LAK on r2SCAN geometries run on non-crystalline InGaZnO4 formed by cooling at 270 kelvin per picosecond, O atom (of a hydroxyl; neighbours Ga at 2.06 Å (which has 5 O), Zn at 2.14 Å (5 O), In at 2.17 Å (6 O); H at 0.964 Å; 0.96 Å from the defect) at interstitial H (charge +1; as a hydroxyl; nearest metals Ga at 2.3 Å, In at 2.5 Å, Ga at 2.5 Å, Zn at 2.6 Å and Ga at 2.7 Å) (remark: such values missed their lab check; a learned potential made the glass) finished: electric quadrupole coupling constant C_Q of the O-17 nucleus = -6.50 MHz, EFG asymmetry parameter η = 0.35
HSE06 on r2SCAN geometries run on amorphous gallium zinc oxide with an atomic Ga:Zn ratio of 2:1, O atom (bonded to 3 Ga; 2.65 Å from the defect) at an O vacancy (charge +2; the missing O was bonded to 2 Ga and 2 Zn; nearest metals Ga at 1.8 Å, Zn at 2.3 Å, Zn at 2.6 Å, Ga at 2.6 Å and Zn at 3.0 Å) (remark: such values missed their lab check; a learned potential made the glass; includes a lasting rearrangement of the glass) finished: electric quadrupole coupling constant C_Q of the O-17 nucleus = 6.71 MHz
LAK on r2SCAN geometries run on amorphous In-Ga-Zn oxide (In:Ga:Zn = 4:2:3), O atom (bonded to 3 In and 1 Zn; 2.95 Å from the defect) at an O vacancy (charge +2; the missing O was bonded to 3 In and 1 Ga; nearest metals In at 2.0 Å, In at 2.4 Å, In at 2.7 Å, Ga at 2.9 Å and In at 3.2 Å) (remark: such values missed their lab check; a learned potential made the glass) finished: electric quadrupole coupling constant C_Q of the O-17 nucleus = -1.43 MHz
r²SCAN run on amorphous Ga-Zn oxide (Ga:Zn = 5:1), O atom (bonded to 1 Ga and 2 Zn; 3.20 Å from the defect) at interstitial H (charge +1; as a hydroxyl; nearest metals Zn at 2.4 Å, Ga at 2.6 Å, Ga at 2.6 Å, Zn at 2.8 Å and Zn at 2.8 Å) (remark: such values missed their lab check; a learned potential made the glass) finished: electric quadrupole coupling constant C_Q of the O-17 nucleus = 5.23 MHz, EFG asymmetry parameter η = 0.52
LAK on r2SCAN geometries run on non-crystalline In–Ga–Zn oxide with [In]:[Ga]:[Zn] = 1:3:2, O atom (of a hydroxyl; neighbours Ga at 2.05 Å (which has 5 O), In at 2.28 Å (5 O), In at 2.34 Å (6 O); H at 0.991 Å; 0.99 Å from the defect) at interstitial H (charge +1; as a hydroxyl; nearest metals Ga at 2.4 Å, Zn at 2.6 Å, In at 2.6 Å, Ga at 2.7 Å and Zn at 2.9 Å) (remark: such values missed their lab check; a learned potential made the glass) finished: electric quadrupole coupling constant C_Q of the O-17 nucleus = 5.01 MHz, EFG asymmetry parameter η = 0.84
HSE06 on r2SCAN geometries run on non-crystalline In–Ga–Zn oxide with [In]:[Ga]:[Zn] = 3:1:2, O atom (bonded to 1 In, 1 Ga and 1 Zn; 3.53 Å from the defect) at interstitial H (charge +1; as a hydroxyl; nearest metals Zn at 2.4 Å, In at 2.5 Å, In at 2.7 Å, Ga at 3.0 Å and In at 3.0 Å) (remark: such values missed their lab check; a learned potential made the glass) finished: electric quadrupole coupling constant C_Q of the O-17 nucleus = 4.90 MHz
LAK on r2SCAN geometries run on amorphous In-Ga-Zn oxide (In:Ga:Zn = 2:3:1), O atom (of a hydroxyl; neighbours Ga at 2.02 Å (which has 5 O), Ga at 2.06 Å (5 O), Zn at 2.06 Å (5 O); H at 0.985 Å; 0.98 Å from the defect) at interstitial H (charge +1; as a hydroxyl; nearest metals Ga at 2.6 Å, Zn at 2.6 Å, Ga at 2.6 Å, Ga at 2.9 Å and Ga at 3.3 Å) (remark: such values missed their lab check; a learned potential made the glass) finished: electric quadrupole coupling constant C_Q of the O-17 nucleus = -5.80 MHz, EFG asymmetry parameter η = 0.26
r²SCAN run on amorphous In-Ga-Zn oxide (In:Ga:Zn = 10:1:1), O atom (bonded to 3 In; to 3 In and 1 Zn without the defect; 1.62 Å from the defect) at an O vacancy (charge +2; the missing O was bonded to 3 In; nearest metals In at 2.3 Å, In at 2.3 Å, In at 2.5 Å, In at 3.1 Å and In at 3.2 Å) (remark: such values missed their lab check; a learned potential made the glass; the sign means little, as η is near 1) finished: electric quadrupole coupling constant C_Q of the O-17 nucleus = 3.98 MHz, EFG asymmetry parameter η = 0.94
HSE06 on r2SCAN geometries run on non-crystalline In–Ga–Zn oxide with [In]:[Ga]:[Zn] = 1:1:2, O atom (bonded to 1 Ga and 2 Zn; 2.96 Å from the defect) at an O vacancy holding one H (charge -1; as H on metal; the missing O was bonded to 1 Ga and 2 Zn; nearest metals Ga at 1.8 Å, Zn at 2.0 Å, Zn at 2.6 Å, Zn at 3.2 Å and Zn at 3.7 Å) (remark: such values missed their lab check; a learned potential made the glass; it may ionize in a larger cell; metals trap two of the electrons, and in HSE06 such forms are almost never as stable as charge +1; includes a lasting rearrangement of the glass) finished: electric quadrupole coupling constant C_Q of the O-17 nucleus = 4.96 MHz
r²SCAN run on non-crystalline In–Ga–Zn oxide with [In]:[Ga]:[Zn] = 1:3:6, O atom (bonded to 4 Zn; 3.08 Å from the defect) at interstitial H (charge -1; as a hydroxyl; nearest metals Zn at 2.4 Å, Zn at 2.7 Å, In at 2.7 Å, In at 2.7 Å and In at 2.8 Å) (remark: such values missed their lab check; a learned potential made the glass; metals trap two of the electrons, and in HSE06 such forms are almost never as stable as charge +1; includes a lasting rearrangement of the glass) finished: electric quadrupole coupling constant C_Q of the O-17 nucleus = -1.49 MHz, EFG asymmetry parameter η = 0.18
r²SCAN run on amorphous indium gallium oxide with an atomic In:Ga ratio of 1:5, O atom (bonded to 1 In and 2 Ga; 3.15 Å from the defect) at interstitial H (charge +1; as a hydroxyl; nearest metals In at 2.4 Å, Ga at 2.5 Å, In at 2.6 Å, Ga at 3.0 Å and Ga at 3.4 Å) (remark: such values missed their lab check; a learned potential made the glass) finished: electric quadrupole coupling constant C_Q of the O-17 nucleus = -3.97 MHz, EFG asymmetry parameter η = 0.74
r²SCAN run on non-crystalline In–Ga–Zn oxide with [In]:[Ga]:[Zn] = 2:1:1, O atom (bonded to 3 In and 1 Zn; 2.43 Å from the defect) at an O vacancy (charge +2; the missing O was bonded to 3 In and 1 Zn; nearest metals In at 2.2 Å, In at 2.6 Å, Zn at 2.7 Å, In at 2.7 Å and In at 3.3 Å) (remark: such values missed their lab check; a learned potential made the glass; includes a lasting rearrangement of the glass) finished: electric quadrupole coupling constant C_Q of the O-17 nucleus = 2.86 MHz, EFG asymmetry parameter η = 0.29